W (No. 229), scandium on the tungsten sublattice at the γus configuration for (112) slip by 1/2[11-1]
functional: PBEsol on r²SCAN geometries
remark: not checked against measurements
segregation energy at the site closest to the fault plane (negative = bound): -0.210 eV